DFT results

AM05 predicts that hexagonal LaThAg4 (P6/mmm) (superlattice, 1/1 stacking) has a cell volume per atom of 22.6 Å3/atom.